Calculated properties

Q: What does SCAN give for the (0001) surface of hcp Pb (P63/mmc) (14.6 Å film) (remark: doubtful: it includes the strain energy of another functional's geometry)?
A: The surface energy per unit area is 0.36 J/m^2.
Measurements on Pb (fcc, Fm-3m) find a mean surface energy of 0.56 J/m².